First-principles data

Compound, Symmetry, System, Method, Remark, Result
"atomic N on the fluorinated (110) surface of rutile GeO2, with on-top F at 5.6 per nm² and bridging F at 5.6 per nm²", -, coverage 0.93 per nm², r²SCAN+rVV10, "at best metastable, as a reacted form is lower in r2SCAN+rVV10", distortion energy of the surface on adsorption 0.00 eV; interaction energy of the deformed adsorbate and surface -0.09 eV; non-local dispersion part of the adsorption energy -0.06 eV; ΔZPE of adsorption 0.01 eV
substitutional Sb on the W site in amorphous W4N, -, mean over sites, RPBE on r²SCAN geometries, not checked against measurements; a learned potential made the glass; only 2 sites gave a value; sites were chosen for an easy hop of the host's atom, "binding energy with an adjacent tungsten vacancy, positive when binding is favorable 0.92 eV; barrier to jump into a neighbouring W vacancy 0.41 eV; vacancy-hop activation energy relative to W self-diffusion (migration barrier difference minus binding energy) -1.39 eV"
"initially bare Ag(111), after adsorbing 20.8 O per nm²", -, "reaction H2O(g) → O(surface) + H2(g), 0.86 nm² cell", rev-vdW-DF2//r²SCAN+rVV10, "r2SCAN+rVV10 missed its lab check; a rebuilt layer, which a real surface needn't reach; the slab may be too thin", "avg. reaction energy, zero to current coverage 2.05 eV"
gaseous ReCl5, -, name: rhenium pentachloride, binary-encounter-Bethe (BEB) theory on G0W0 levels//ωB97X-D3(BJ), not checked against measurements, total electron ionization cross section at 70 eV 22.2 Å²; total electron ionization cross section at 100 eV 21.3 Å²; total electron ionization cross section at 200 eV 16.5 Å²; total electron ionization cross section at 500 eV 9.47 Å²; total electron ionization cross section at 1000 eV 5.69 Å²
orthorhombic Si2N2O (disilicon dinitride oxide), Cmc21, "C_{N}-P_{Si} associate, charge +1, spin 1/2, about C1 symmetry, nucleus: P with 1 O at 1.56 Å, 2 N at 1.63 to 1.65 Å and 1 C at 1.73 Å, part of the defect, 1.73 Å from the atom with the most spin", PBEsol on HSE06 geometries, the isotropic part lacks core polarization; in a test radical the isotropic part was over 25% off the all-electron value, isotropic component of the phosphorus-31 hyperfine tensor -66.6 MHz; b(³¹P) (A∥ = a + 2b) 3.70 MHz
R3m phase of InGaZnO4 with thallium impurities occupying 6.25% of the gallium lattice sites (7.7×10²⁰ per cm³), -, "crystal with Ga and Zn in separate layers, periodic array of neutral dopants, at the undoped r2SCAN lattice, no spin-orbit coupling", LAK on r²SCAN geometries, not checked against measurements, free carriers per dopant in the host bands 0.00
Ru(0001) with hcp-site O at one-quarter-monolayer coverage in a (2×2) arrangement, -, "band of the symmetric C-H stretch of CH3 bonded to In (2 modes per cell) at the reacting site after the step InMe3 → InMe2* + Me*, 1.0 nm² cell", PBEsol, another conformer than in r2SCAN+rVV10; the product may have lower forms, avg. bond length (stretching bonds) 1.102 Å
Y-substituted polar orthorhombic HfO2 with Y on 6.25% of cation sites and 1.56% of the O sites vacant to compensate it, -, "(111) film at +1% biaxial strain, one quasi-random Hf30Y2O63 cell, uniform polarization reversal with the polar and spacer layers swapping roles", r²SCAN+rVV10, another path to the same state is lower, VTS per cation 35.13 Å3; calculated band gap Eg (at the transition state) 4.06 eV
antiferrodistortive strontium titanate, -, "vanadium atom occupying a titanium lattice site, charge 0, spin 1/2, about C1 symmetry, nucleus: Ti with 6 O at 1.87 to 2.05 Å, 3.87 Å from the atom with the most spin, mean of 2 alike", HSE06, hardly checked against measurements for such a metal; some of the distortion may be the host's own, principal value of A(⁴⁷Ti) with the smallest magnitude 0.93 MHz; principal value of A(⁴⁷Ti) with the second-largest magnitude 1.00 MHz; largest-magnitude principal value of the ⁴⁷Ti hyperfine tensor 1.29 MHz; a_iso^core(⁴⁷Ti) 0.35 MHz
bare Ir(111), -, "Cl atom (in a molecule with no bond to the surface; bonded to Si; one of 6 alike) of intact adsorbed Si2Cl6, coverage 0.98 per nm²", RPBE ΔSCF on r²SCAN+rVV10 geometries, "not checked against measurements; at best metastable, as a reacted form is lower", "BE(Cl 2p3/2) + Φ(adsorbate-free surface) − BE(Cl 2p3/2, Cl bonded to Si in Si2Cl6 gas) -1.18 eV"
amorphous In-Ga-Zn oxide (In:Ga:Zn = 3:2:1), -, "O atom (bonded to 2 In, 1 Ga and 1 Zn; 3.52 Å from the defect) at an O vacancy holding one H (charge -1; as H on metal; the missing O was bonded to 2 In and 2 Ga; nearest metals Ga at 1.7 Å, Ga at 1.9 Å, In at 2.9 Å, In at 3.4 Å and In at 3.4 Å)", r²SCAN, "not checked against measurements; a learned potential made the glass; it may ionize in a larger cell; metals trap two of the electrons, and in HSE06 such forms are almost never as stable as charge +1; includes a lasting rearrangement of the glass; without the cell's charged background, about 0.2 eV higher per unit of positive charge; with the core hole its sign may differ", "initial-state O 1s core-level binding energy shift relative to the O average in the defect-free film 0.62 eV; O 1s BE shift (initial state only, same atom, defective minus pristine) 0.16 eV"
(-111)-oriented monoclinic ZrO2 after surface hydroxylation (4.5 × 10¹⁴ OH/cm² in bridging sites), -, "C atom (bonded to 3 C and Hf; one of 2 alike) of intact adsorbed Hf(MeCp)2Me(OMe), coverage 0.75 per nm²", r²SCAN on r²SCAN+rVV10 geometries, -, ground-state Bader charge of C -0.06 e; Bader charge of C with the core hole (hole charge included) -1.25 e; core-hole-induced increase in the adsorbate's Bader electron count (overestimates CT) 0.12; max–min spread in initial-state C 1s chemical shifts among like atoms 0.14 eV
"aqueous etch step in which water, assisted by H3PO4, cleaves the Si-Si bond of the Si cluster model SiH2F-SiH3", -, "3 further explicit waters, etchant at 1 mol/L, associative path", ωB97M-V/SMD//B3LYP-D4, "this method missed its lab check; in ωB97M-V/SMD it lies below a neighboring minimum, so is no barrier from that side", free energy of the third transition state (2 hydrogen transfers) relative to the isolated reactants at 25 °C 92.6 kJ/mol
cubic Mo (molybdenum), Im-3m, "Al-Cl pair (Al on Mo's site and Cl on Mo's site), 108-site supercell, 5.13 Å apart, on lattice sites 5.23 Å apart, sharing no host neighbours", r²SCAN, this method missed its lab check on indium's pairs in Cu and Ag; may not be converged with the k-mesh, pair binding energy (positive when binding is favorable) -0.012 eV
monoclinic HfO2, P21/c, "Mg on Hf's site next to W on Hf's site, charge -2, spin 1, about C1 symmetry, nucleus: Mg with 6 O at 2.03 to 2.25 Å, part of the defect, 3.16 Å from the atom with the most spin", HSE06, the isotropic part lacks core polarization, principal value of A(²⁵Mg) with the lowest magnitude -0.78 MHz; ²⁵Mg HFC principal component Aii (middle in magnitude) -0.79 MHz; largest-magnitude principal value of the ²⁵Mg hyperfine tensor -1.22 MHz
gas-phase dissociative ionization e⁻ + Sn(MeCp)2 → Sn(MeCp)⁺ + MeCp + 2 e⁻, -, -, ωB97M-V//ωB97X-D3(BJ), not checked against measurements, minimum energy thermochemically required for the reaction at 0 K 7.65 eV